At the r2SCAN+rVV10 level, an unsupported (01-12) slab of corundum-type α-Al2O3 (space group R-3c) containing 8 cation layers (hkl referred to a 4.8×4.8×13.0 Å cell, p(2×2) surface cell, clean surfaces, 2 Mg substituting Al and 1 O vacancy per 97 Å², dopants in cation layer 2) (remark: not checked against measurements; includes a move of the O vacancy to the surface) shows a mean change on doping in the bond vectors of cation layer 1 (counted from the face near the dopants) of 0.26 Å, a mean change on doping in the bond vectors of cation layer 2 (counted from the face near the dopants) of 0.18 Å, a mean change on doping in the bond vectors of cation layer 3 (counted from the face near the dopants) of 0.05 Å, a mean change on doping in the bond vectors of cation layer 4 (counted from the face near the dopants) of 0.03 Å, a mean change on doping in the bond vectors of cation layer 5 (counted from the face near the dopants) of 0.01 Å and a mean change on doping in the bond vectors of cation layer 6 (counted from the face near the dopants) of 0.00 Å.
At the LAK ΔSCF on r2SCAN geometries level, a Zn atom (neighbours O at 1.93, 1.96, 2.08 and 2.14 Å; nearest metal In at 3.08 Å; 1.91 Å from the defect) at an O vacancy (charge +2; the missing O was bonded to 1 In, 1 Ga and 2 Zn; nearest metals Zn at 1.9 Å, Ga at 2.2 Å, In at 2.6 Å, Zn at 2.7 Å and Zn at 3.0 Å) in low-density amorphous structure of InGaZnO4 at 4.75 grams per cubic centimetre (remark: not checked against measurements; a learned potential made the glass; includes a lasting rearrangement of the glass; without the cell's charged background, about 0.2 eV higher per unit of positive charge) shows a core-level Zn 2p binding-energy shift (relative to its element's mean in the defect-free film) of 0.08 eV.